Computed values

Q: What does MACE-MPA-0 (machine-learned potential) give for TiPtCuZn (space group I-4m2)?
A: The formation energy is -0.50 eV/atom.

Task: estimate the DFT (PBEsol) result for NaTlS₅ (space group Cm).
Answer: formation energy -0.34 eV/atom

Q: What does DFT (PBEsol) give for ordered Ba₂ZnSb₀.₅As₀.₅Bi (space group Cm)?
A: The formation energy is -0.80 eV/atom.

Task: estimate the vdW-DF-cx result for ordered SnGe₀.₅Si₀.₅O₃ (space group R3) (remark: doubtful: it includes the strain energy of another functional's geometry).
Answer: formation energy -1.87 eV/atom

Q: What does DFT (PBEsol) give for Cu2CdGeS4 (space group I-42m)?
A: The formation energy is -0.45 eV/atom.

Q: What does MS1 give for ZnInAlSe4 (space group I-4)?
A: The formation energy is -0.75 eV/atom.

Q: What does SevenNet-l3i5 (machine-learned potential) give for LuGeBi (space group Cmcm)?
A: The formation energy is -0.47 eV/atom.

Task: estimate the PET-OMat-S (machine-learned potential) result for SrSn₂Te₃ (space group P3̄m1).
Answer: formation energy -0.75 eV/atom

Q: What does vdW-DF3-opt2 give for Rb₃AgF₄ (space group Immm)?
A: The formation energy is -2.36 eV/atom.

Q: What does r2SCAN meta-GGA give for ordered CuZn₀.₅Cd₀.₅VO₄ (space group C2/m)?
A: The formation energy is -1.82 eV/atom.

Q: What does HSE06 hybrid DFT give for Fe₃Ir (space group Pm3̄n)?
A: The formation energy is -0.20 eV/atom.

Task: estimate the r2SCAN meta-GGA result for MgZn₂Al₂O₆ (space group R3m).
Answer: formation energy -2.54 eV/atom

Task: estimate the DFT-LDA result for MnPtO₄ (space group I4₁md) (remark: not the ground state; doubtful: it includes the strain energy of another functional's geometry).
Answer: formation energy -1.41 eV/atom

Task: estimate the r2SCAN+SOC result for Ti₃Ta₃C₄N₂ (space group P4mm).
Answer: formation energy -1.15 eV/atom

Q: What does WC give for ordered In₀.₈Ga₀.₂P₀.₆As₀.₄ (space group Imm2) (remark: doubtful: it includes the strain energy of another functional's geometry)?
A: The formation energy is -0.21 eV/atom.

Task: estimate the DFT-LDA result for Li₂Cu₃Ni₃ (space group Fmmm).
Answer: formation energy 0.00 eV/atom

Q: What does HSE06 hybrid DFT give for LaGa₆Pd (space group P4/mmm)?
A: The formation energy is -0.63 eV/atom.

Q: What does rev-vdW-DF2 give for LaAgPb (space group P63mc)?
A: The formation energy is -0.47 eV/atom.

Task: estimate the TM result for AgTaCu₂ (space group P6̄m2).
Answer: formation energy 0.22 eV/atom

Q: What does r2SCAN meta-GGA give for Ge₃C (space group Imm2)?
A: The formation energy is 0.42 eV/atom.

Q: What does HSE06 hybrid DFT give for Ta₄WN₅ (space group P6̄m2)?
A: The formation energy is -1.02 eV/atom.

Task: estimate the r2SCAN+D3(BJ) result for Sb₂OSTe (space group C2/m).
Answer: formation energy -0.62 eV/atom

Task: estimate the MACE-MPA-0 (machine-learned potential) result for TaRuNiCu (space group I-4m2).
Answer: formation energy -0.19 eV/atom

Task: estimate the MACE-MPA-0 (machine-learned potential) result for Si4GeSn3 (space group Pmm2).
Answer: formation energy 0.12 eV/atom

Task: estimate the r2SCAN meta-GGA result for InAl2CNO (space group R-3m).
Answer: formation energy -1.06 eV/atom

Q: What does PET-OMat-S (machine-learned potential) give for YCuSe₂ (space group Pnma)?
A: The formation energy is -1.22 eV/atom.

Task: estimate the mBEEF result for MgTaF₆ (space group Fm3̄m) (remark: doubtful: it includes the strain energy of another functional's geometry).
Answer: formation energy -3.35 eV/atom

Task: estimate the MS2 result for AgHgInS₃ (space group Cm) (remark: doubtful: it includes the strain energy of another functional's geometry).
Answer: formation energy -0.33 eV/atom

Task: estimate the optB88-vdW result for PbHg₄S₄Se (space group R3m).
Answer: formation energy -0.20 eV/atom

Task: estimate the DFT (PBEsol) result for Na₂CuSbS₄ (space group I4̄2m).
Answer: formation energy -0.53 eV/atom

Q: What does BLYP give for W₈Al₃B (space group P422) (remark: doubtful: it includes the strain energy of another functional's geometry)?
A: The formation energy is 0.15 eV/atom.

Q: What does LAK give for PbSn₄S₅ (space group R3̄m) (remark: doubtful: it includes the strain energy of another functional's geometry)?
A: The formation energy is -0.42 eV/atom.